Calculations on orthorhombic GeO$_8$Si$_3$ [Cmmm] with PBE0@PBE yield a calculated largest energy gap near the Fermi level of 6.707 eV and a calculated HOMO-LUMO energy gap ΔE$_{HL}$ of 6.707 eV.
With PBE0, we obtain for a neutral Sb-on-Ga antisite (site 4 of 4) in Ga4Al3Sb7 [Cm] (42-atom cell) (remark: doubtful) a calculated largest energy gap near the Fermi level of 1.292 eV.